* thermal ALD, film: NiSi₂, starting surface: NiSi₂(111), Si-terminated, pulse sequence: Ni(PF₃)₄, SiH₄, H₂, doses: 10 Pa for 2 s then 100 Pa for 10 s then 100 Pa for 10 s, with 5 s purges: a mean-field microkinetic model on RPBE//rev-vdW-DF2 (worse than guessing on published processes) (remark: this model missed its lab check; no growth of NiSi2; that may be false, as this functional puts deposition too far uphill) net Ni growth per cycle (100 °C) 0.00 atoms/nm², net Si growth per cycle (100 °C) 0.00 atoms/nm², net Ni growth per cycle (200 °C) 0.00 atoms/nm², net Si growth per cycle (200 °C) 0.00 atoms/nm², net Ni growth per cycle (300 °C) 0.00 atoms/nm², net Si growth per cycle (300 °C) 0.00 atoms/nm²
* thermal ALD of Ni2Si on Ni-terminated δ-Ni2Si(100) (axes b < a < c) from NiCp2, then Si2H6, doses: 10 Pa for 2 s then 100 Pa for 10 s, with 5 s purges: a mean-field microkinetic model on optB88-vdW//rev-vdW-DF2 (worse than guessing on published processes) (remark: this model missed its lab check; the model has no sink for the precursor's carbon, so any that stays limits growth; saturation is unsure, as dense layers rebuild the surface; no growth of Ni2Si, with solid SiC favoured; that may be false, as this functional puts deposition too far uphill) net Ni growth per cycle (100 °C) 0.00 atoms/nm², net Si growth per cycle (100 °C) 0.00 atoms/nm², net Ni growth per cycle (200 °C) 0.00 atoms/nm², net Si growth per cycle (200 °C) 0.00 atoms/nm²
* thermal ALD of NiSi on Ni/Si-terminated NiSi(111) from Ni(acac)2, then SiH2Cl2, doses: 10 Pa for 2 s then 100 Pa for 10 s, with 5 s purges, acac: acetylacetonate: a mean-field microkinetic model on rev-vdW-DF2 (worse than guessing on published processes) (remark: this model missed its lab check; growth from the precursor alone may be false; the model has no sink for the precursor's carbon, so any that stays limits growth; some by-products' volatility is assumed; saturation is unsure, as dense layers rebuild the surface; no growth of NiSi, with solid C favoured; that may be false, as this functional puts deposition too far uphill; not yet steady) net Ni growth per cycle (200 °C) 0.00 atoms/nm², net Si growth per cycle (200 °C) 0.00 atoms/nm², net Ni growth per cycle (300 °C) 0.00 atoms/nm², net Si growth per cycle (300 °C) 0.00 atoms/nm²